Simulation summary

| formula | space group | system | theory | result |
|---|---|---|---|---|
| Ge2 Pb1 Si1 | #12 | - | PET-OMat-S (machine-learned potential) | wavenumber of the lowest-lying optical phonon at the Brillouin zone centre (negative if imaginary) 27.82 cm⁻¹ |
| LaThN2I | P21/m | at 2 GPa | r²SCAN | calculated band-gap energy 2.39 eV |
| Er1 Ir4 Sr1 | #216 | - | PET-OMat-S (machine-learned potential) | cell volume per atom 18.6 Å^3/atom |
| rhombohedral antimony | - | -3% biaxial strain in the (10-10) plane | PET-OMAD-S (machine-learned potential) | wavenumber of the lowest-lying optical phonon at the Brillouin zone centre (negative if imaginary) 46.59 cm⁻¹ |